Within PBEsol, Ba2CaMg3 (P4/mmm) is found to have an elastic constant C33 of 30.29 GPa, an elastic constant C44 of 20.01 GPa and a Poisson's ratio (Hill average) of 0.238.